DFT results

## NdHf₂N₃ (P3̄m1)
r2SCAN results
density ρ: 11.47 g/cm3
decomposition energy (negative if stable): -6 meV atom⁻¹
density of states at the Fermi energy: 0.20 per eV per atom

## ZnSnAsP (I2₁2₁2₁)
phonons at Γ and the response to a field (r²SCAN) results
DC dielectric constant specified in the AMSET settings: 14.2
ħω_po: 35 meV

## Y3Ag2 (P4/mbm), no spin
r²SCAN+rVV10 results
density ρ: 6.14 g/cm3
atomization energy per atom: 4.07 eV atom⁻¹
density of states at the Fermi energy: 0.862 per eV per atom

## Sc₃Ni₃Zn (Cmcm)
r2SCAN results
density ρ: 5.60 g/cm3
decomposition energy (negative if stable): 23 meV atom⁻¹
atomization energy per atom: 4.39 eV atom⁻¹
density of states at the Fermi energy: 0.56 per eV per atom

## Mg₂Te₃O₈ (C2/c)
MPB, on r²SCAN with the gap of HSE06 results
lower wavelength bound of a waveguide's anomalous-dispersion regime: 703 nm

## Ba₄SI₃ (R3̄m)
r2SCAN results
bulk modulus B: 27 GPa

## CdInAsS (R3m)
derived from AMSET without the carriers' screening of phonons (r²SCAN's bands fitted to HSE06's, with spin-orbit coupling), and from the phonons' Boltzmann equation (r²SCAN+rVV10) results
peak p-type ZT at 600 K with the lattice thermal conductivity scaled from 300 K: 0.095

## CaNi₃Cu₂ (P6/mmm)
r2SCAN results
remark: the magnetic order is undecided
magnetic moment: 0.10 μ_B/atom